DFT results

## VNiGa (P-6m2), (11-20) surface, 4.1 Å film
MACE-MPA-0 (machine-learned potential) results
surface energy σ: 1.65 J/m²

## Hf5Fe4Pd (P4/mmm), (101) surface, 6.0 Å film
r2SCAN+rVV10 results
remark: doubtful: it includes the strain energy of another functional's geometry
surface energy σ: 2.99 J/m²

## Co3Pt5 (P4/mmm), (110) facet, 7.6 Å thick
MEAM (force field) results
surface energy σ: 2.31 J/m²

## PbSe (P63/mmc), (11-20) facet, 6.3 Å thick
HSE06 results
remark: doubtful: it includes the strain energy of another functional's geometry
surface energy σ: 0.48 J/m²

## WNi3Zn2 (P4/mmm), (101) surface, 12.9 Å film
HSE06 results
remark: doubtful: it includes the strain energy of another functional's geometry
surface energy σ: 2.30 J/m²

## Ti5Zn2Al (I4/mmm), (100) facet, 4.0 Å thick
PBEsol results
surface energy σ: 1.87 J/m²

## Sc3RhAl3Si2 (P-62m), (10-10) facet, 22.8 Å thick
r²SCAN results
surface energy σ: 1.55 J/m²

## tetragonal YSi2, (110) facet, 5.5 Å thick
PET-OMAD-S (machine-learned potential) results
surface energy σ: 0.90 J/m²

## TiAl2 (Pmmn), (100) facet, 4.6 Å thick
TM results
remark: doubtful: it includes the strain energy of another functional's geometry
surface energy σ: 1.81 J/m²

## Mg2LaZn2 (I4/mmm), (100) facet, 6.5 Å thick
rMS-RPBEl results
remark: doubtful: it includes the strain energy of another functional's geometry
surface energy σ: 0.93 J/m²

## RhNi2Zn3 (P4/mmm), (101) facet, 8.3 Å thick
r²SCAN results
surface energy σ: 2.17 J/m²

## RbVO3 (Pbcm), (010) facet, 22.6 Å thick
PET-OMAD-S (machine-learned potential) results
surface energy σ: 0.21 J/m²

## Rb2KAt3 (P-3m1), (11-20) surface, 5.2 Å film
rev-vdW-DF2 results
remark: doubtful: it includes the strain energy of another functional's geometry
surface energy σ: 0.20 J/m²

## CaRhPtGa2 (P4/nmm), (100) facet, 4.2 Å thick
r²SCAN results
surface energy σ: 1.29 J/m²

## Pt2CuGa (I4/mmm), (100) surface, 7.9 Å film
PBEsol results
surface energy σ: 1.94 J/m²

## LaCu2GaGe (P4/nmm), (100) facet, 4.2 Å thick
PET-MAD-S 1.6 (machine-learned potential) results
surface energy σ: 1.33 J/m²